DFT results

HSE06 gives a Ge-on-Al substitution next to the N self-interstitial in wurtzite aluminium nitride (charge -1, spin 1/2, about Cs symmetry, nucleus: N with 3 Al at 1.87 to 1.89 Å and 1 Ge at 1.96 Å, 1.96 Å from the atom with the most spin, mean of 2 alike) (remark: this charge is never the stable one) a principal component of A(¹⁴N) with the smallest absolute value of 45.1 MHz, a ¹⁴N A-tensor eigenvalue of intermediate magnitude of 45.4 MHz, a largest-magnitude principal value of the ¹⁴N hyperfine tensor of 63.2 MHz and a core-polarization correction to the ¹⁴N Fermi-contact hyperfine coupling of -5.22 MHz.